DFT results

Q: What does HSE06 + SOC give for hexagonal CaGaSn (P6_3/mmc)?
A: The intrinsic conductivity per unit relaxation time (σ/τ) at room temperature is 65 ×10¹⁸ per Ω m s, the intrinsic conductivity per unit relaxation time (σ/τ) at T = 600 K is 67 ×10¹⁸ per Ω m s and the intrinsic conductivity per unit relaxation time (σ/τ) at T = 900 K is 69 ×10¹⁸ per Ω m s.

Q: What does r²SCAN give for tetragonal CaMg2MnSe4 (I4/mmm) (at 300 K)?
A: The κ_L along a is 2.7 W m⁻¹ K⁻¹, the b-axis lattice thermal conductivity is 2.7 W m⁻¹ K⁻¹ and the κ_L along c is 2.5 W m⁻¹ K⁻¹.

Task: estimate the r2SCAN+U result for monoclinic Co3FeSe4 (Cm) (remark: without LO-TO splitting).
Answer: highest optical phonon frequency at Γ 270 cm-1

Q: What does r2SCAN + SOC give for holes in NaHoSe2 (R-3m)?
A: The S at carrier concentration 1e+18 cm⁻³ and T = 300 K is 450 μV K⁻¹, the S at carrier concentration 1e+19 cm⁻³ and T = 300 K is 260 μV K⁻¹, the S at carrier concentration 1e+20 cm⁻³ and T = 300 K is 120 μV K⁻¹ and the S at carrier concentration 1e+21 cm⁻³ and T = 300 K is 44 μV K⁻¹.